BaPdGe (P213), (001) face, 10.1 Å slab by MACE-MPA-0 (machine-learned potential) => surface energy 0.71 J/m²
La2H5 (I41/amd), (110) face, 9.7 Å slab by PET-OMat-S (machine-learned potential) => surface energy 0.73 J/m²
ZrGa2Al3 (C2/c), (001) face, 7.8 Å slab by HSE (remark: doubtful: it includes the strain energy of another functional's geometry) => surface energy 0.79 J/m²
InSbTe4 (C2/m), (010) face, 6.5 Å slab by GGA-PBEsol => surface energy 0.32 J/m²